Computed values

the reaction star-C4* → CCC* + C* on Si-terminated Mo3Si(110) (star-C4: three bare carbon atoms around a fourth) was studied in optB88-vdW//rev-vdW-DF2 (remark: not checked against measurements; the surface itself rearranges), where its reaction energy (each species adsorbed separately) equals -0.37 eV.

Within r2SCAN with semicore states, an O atom (bonded to 1 In and 3 Zn at 1.95 to 2.10 Å) in a-In–Ga–Zn–O with cation ratio In:Ga:Zn = 2:1:2 (quenched sample no. 4, free of defects) (remark: such values missed their lab check; a learned potential made the glass) is found to have a quadrupole coupling C_Q of ¹⁷O of -2.02 MHz.

the Rb + Ta system (two neutral atoms in free space) (lowest state found, head-on (180° c.m. scattering), c.m. energies) was studied in scalar-relativistic MP2 (remark: not checked against measurements; lacks spin-orbit coupling, which matters here), where its distance of closest approach (at 10 eV) equals 1.763 Å, its distance of closest approach (at 30 eV) equals 1.487 Å and its distance of closest approach (at 100 eV) equals 1.187 Å.

Within r2SCAN+rVV10, MeOH adsorbed on α-cristobalite SiO2(101) with 4.9 Si-CH3 per nm² (adsorbed without dissociation, 0.61/nm²) is found to have a shortest hydrogen bond (O-H···O, from the adsorbate's H to the acceptor) of 2.11 Å, a largest change in C-H bond length on adsorption of 0.007 Å, a largest change in O-H bond length on adsorption of 0.005 Å and a largest change in C-O bond length on adsorption of -0.001 Å.

Within HSE06 ΔSCF on r2SCAN+rVV10 geometries, a C atom (in C2H6HfO2; bonded to 3 H and O; C-O 1.43 Å) of the adsorbed product of the step O-H* + O-Hf(OMe)3* → (O)2Hf(OMe)2* + MeOH (earlier: Hf(OMe)4 monomer binds at O-H and loses OMe as MeOH) on surface-hydroxylated m-HfO2(-111) (2.3 OH_t and 2.3 OH_br per nm²) (adsorbate coverage of 0.76 per nm²) (remark: its lab check passed, but had no case like this; the product may have lower forms) is found to have a core-level C 1s binding energy (from the vacuum level of the adsorbate-free surface, calibrated to one measured line) of 290.92 eV.

fluorine substituting for oxygen in amorphous gallium zinc oxide with Ga:Zn = 2:1 (O site, d(Ga–O) = 1.87, 1.90, 1.94 Å in the defect-free cell, E_F = E_CBM, chemical potentials from ½F2 and ½O2) was studied in HISS (remark: a learned potential made the glass; not checked against measurements; one site in one model), where its formation energy (charge +1) equals 1.25 eV and its formation energy (charge -1) equals 0.30 eV.

Tricarbonyl(cycloheptatriene)molybdenum adsorbed on Pt(111) (clean surface) (slab cell with a surface area of 1.07 nm²) was studied in r2SCAN+rVV10 (remark: a lower, reacted state exists; crowded by its periodic images; its electronic state is in doubt; the adsorbed molecule has a nearly broken bond), where its change in the cell's dipole moment on adsorption (positive if its positive end points outward) equals 0.58 e Å, its change in work function on adsorption equals -0.98 eV, its zero-point correction to the adsorption energy equals -0.05 eV and its harmonic entropy of adsorption (250 °C, 1 bar) equals -261 J/(mol K).

The reaction Cl(g) → Cl(surface) on Cl-covered Ru(0001) at a coverage of 15.9 Cl atoms/nm², starting from the clean surface (A = 0.76 nm² per surface cell) was studied in rev-vdW-DF2//r2SCAN+rVV10 (remark: r2SCAN+rVV10 missed its lab check; a rebuilt layer, which a real surface needn't reach), where its mean reaction energy (from zero up to this coverage) equals -2.82 eV.